First-principles data

[DFT (r2SCAN)] 4H-SiC (P6_3mc), magnesium incorporated on the silicon sublattice adjacent to a fluorine interstitial, at the k site of Si, total magnetic moment 1 μ_B for q = 0 and 0 μ_B for q = -1 (remark: such values missed their lab check): energy released on relaxing charge state 0 from the equilibrium geometry of charge state -1 to its own = 0.32 eV, energy released on relaxing charge state -1 from the equilibrium geometry of charge state 0 to its own = 0.42 eV